Crystal, Case, Theory, Remark, Result
Ga-Zn-O in the amorphous phase (Ga:Zn at. ratio 1:1), "O atom (neighbours Zn at 1.88 Å (which has 4 O), Ga at 1.88 Å (4 O), Zn at 2.07 Å (3 O), Zn at 2.25 Å (4 O); 2.67 Å from the defect) at interstitial H (charge -1; as H on metal; nearest metals Zn at 1.6 Å, Zn at 1.8 Å, Ga at 2.9 Å, Zn at 3.2 Å and Zn at 3.3 Å)", LAK on r2SCAN geometries, "such values missed their lab check; a learned potential made the glass; usually not the lowest form at this charge; the sign means little, as η is near 1", ¹⁷O C_Q -3.80 MHz; η (EFG) 0.99
amorphous In2O3, "O atom (bonded to 3 In; to 4 In without the defect; 1.90 Å from the defect) at an O vacancy (charge 0; the missing O was bonded to 3 In; nearest metals In at 1.9 Å, In at 2.0 Å, In at 2.3 Å, In at 2.5 Å and In at 3.4 Å)", LAK on r2SCAN geometries, such values missed their lab check; a learned potential made the glass; it may ionize in a larger cell; includes a lasting rearrangement of the glass, ¹⁷O C_Q 4.51 MHz
In-Zn-O in the amorphous phase (In:Zn at. ratio 5:1), "O atom (bonded to 3 In and 1 Zn; 2.93 Å from the defect) at an O vacancy (charge 0; the missing O was bonded to 4 In; nearest metals In at 1.9 Å, In at 1.9 Å, In at 2.3 Å, In at 2.4 Å and In at 3.8 Å)", LAK on r2SCAN geometries, such values missed their lab check; a learned potential made the glass; it may ionize in a larger cell, ¹⁷O C_Q 2.42 MHz
amorphous 2:3:1 indium-gallium-zinc oxide, "O atom (bonded to 2 Ga and 1 Zn; 2.73 Å from the defect) at an O vacancy (charge 0; the missing O was bonded to 1 In and 2 Ga; nearest metals Ga at 1.7 Å, Ga at 1.8 Å, In at 2.6 Å, In at 3.2 Å and Zn at 3.5 Å)", DFT-r2SCAN, such values missed their lab check; a learned potential made the glass, ¹⁷O C_Q 5.38 MHz; η (EFG) 0.41
In-Ga-O in the amorphous phase (In:Ga at. ratio 1:2), "O atom (bonded to 3 In and 1 Ga; 3.06 Å from the defect) at interstitial H (charge -1; as H on metal; nearest metals Ga at 1.7 Å, In at 1.9 Å, Ga at 3.1 Å, Ga at 3.2 Å and In at 3.2 Å)", DFT-r2SCAN, such values missed their lab check; a learned potential made the glass; usually not the lowest form at this charge; includes a lasting rearrangement of the glass, ¹⁷O C_Q -1.05 MHz; η (EFG) 0.46
amorphous InGaZnO4, "O atom (bonded to 1 In and 2 Ga; 3.89 Å from the defect) at an O vacancy holding one H (charge -1; as H on metal; the missing O was bonded to 1 In, 2 Ga and 1 Zn; nearest metals Ga at 1.5 Å, Zn at 1.7 Å, In at 2.4 Å, Ga at 2.5 Å and Ga at 2.9 Å)", HSE06 on r2SCAN geometries, "such values missed their lab check; a learned potential made the glass; it may ionize in a larger cell; metals trap two of the electrons, and in HSE06 such forms are almost never as stable as charge +1", ¹⁷O C_Q 5.90 MHz
amorphous 10:1:1 indium-gallium-zinc oxide, "O atom (of a hydroxyl; neighbours Zn at 2.05 Å (which has 5 O), In at 2.26 Å (6 O), In at 2.27 Å (6 O); H at 0.968 Å; 0.97 Å from the defect) at interstitial H (charge +1; as a hydroxyl; nearest metals Zn at 2.5 Å, In at 2.7 Å, In at 2.8 Å, In at 2.8 Å and In at 3.4 Å)", LAK on r2SCAN geometries, such values missed their lab check; a learned potential made the glass, ¹⁷O C_Q -7.07 MHz; η (EFG) 0.21
amorphous 1:4:1 indium-gallium-zinc oxide, "O atom (bonded to 3 Ga; 3.82 Å from the defect) at an O vacancy holding one H (charge +1; as H on metal; the missing O was bonded to 2 Ga and 1 Zn; nearest metals Ga at 1.7 Å, Ga at 2.2 Å, Zn at 2.7 Å, Ga at 2.9 Å and Ga at 3.5 Å)", DFT-r2SCAN, such values missed their lab check; a learned potential made the glass, ¹⁷O C_Q 5.81 MHz; η (EFG) 0.29
amorphous 3:1:1 indium-gallium-zinc oxide, "O atom (bonded to 3 In and 1 Ga; 2.94 Å from the defect) at interstitial H (charge -1; as H on metal; nearest metals Zn at 1.6 Å, In at 1.9 Å, In at 3.0 Å, In at 3.4 Å and In at 3.5 Å)", DFT-r2SCAN, such values missed their lab check; a learned potential made the glass; usually not the lowest form at this charge, ¹⁷O C_Q -1.56 MHz; η (EFG) 0.85
amorphous 2:1:2 indium-gallium-zinc oxide, "O atom (bonded to 2 In and 1 Ga; 3.95 Å from the defect) at interstitial H (charge -1; as a hydroxyl; nearest metals In at 2.7 Å, Zn at 2.7 Å, Zn at 2.7 Å, Ga at 2.9 Å and Zn at 3.0 Å)", DFT-r2SCAN, "such values missed their lab check; a learned potential made the glass; metals trap two of the electrons, and in HSE06 such forms are almost never as stable as charge +1; includes a lasting rearrangement of the glass", ¹⁷O C_Q 3.86 MHz; η (EFG) 0.78
amorphous Ga2O3, "O atom (bonded to 3 Ga at 1.83 to 2.01 Å) (the lower in coupling of 2 such), defect-free, melt-quenched sample 8", DFT-r2SCAN, such values missed their lab check; a learned potential made the glass, ¹⁷O C_Q 4.65 MHz; η (EFG) 0.48
In-Zn-O in the amorphous phase (In:Zn at. ratio 1:3), "O atom (bonded to 1 In and 3 Zn at 1.86 to 2.20 Å), defect-free, melt-quenched sample 7", HSE06 on r2SCAN geometries, such values missed their lab check; a learned potential made the glass, ¹⁷O C_Q 3.97 MHz
In-Ga-O in the amorphous phase (In:Ga at. ratio 1:1), "O atom (bonded to 1 In and 2 Ga at 1.87 to 2.17 Å), defect-free, melt-quenched sample 7", HSE06 on r2SCAN geometries, such values missed their lab check; a learned potential made the glass, ¹⁷O C_Q -4.01 MHz
Ga-Zn-O in the amorphous phase (Ga:Zn at. ratio 2:1), "O atom (bonded to 1 Ga and 2 Zn; to 2 Ga and 2 Zn without the defect; 1.62 Å from the defect) at interstitial H (charge +1; as a hydroxyl; nearest metals Ga at 2.3 Å, Ga at 2.4 Å, Ga at 2.6 Å, Zn at 2.6 Å and Zn at 3.0 Å)", DFT-r2SCAN, such values missed their lab check; a learned potential made the glass, ¹⁷O C_Q -3.76 MHz; η (EFG) 0.83
amorphous 1:3:6 indium-gallium-zinc oxide, "O atom (bonded to 1 Ga and 2 Zn; 3.30 Å from the defect) at an O vacancy holding two H (charge 0; as two H on metals; the missing O was bonded to 4 Zn; nearest metals Zn at 1.8 Å, Zn at 2.1 Å, Zn at 2.4 Å, Zn at 2.8 Å and Ga at 3.4 Å)", HSE06 on r2SCAN geometries, such values missed their lab check; a learned potential made the glass, ¹⁷O C_Q 5.28 MHz
In-Ga-O in the amorphous phase (In:Ga at. ratio 2:1), "O atom (bonded to 4 In; to 3 In and 1 Ga without the defect; 3.67 Å from the defect) at an O vacancy (charge +2; the missing O was bonded to 2 In and 1 Ga; nearest metals In at 2.0 Å, In at 2.1 Å, Ga at 2.4 Å, In at 2.9 Å and Ga at 3.4 Å)", LAK on r2SCAN geometries, such values missed their lab check; a learned potential made the glass; includes a lasting rearrangement of the glass, ¹⁷O C_Q -3.00 MHz